At the DFT-r2SCAN level, LaScO3 (I4/mcm) shows a formation enthalpy of -3.78 eV/atom.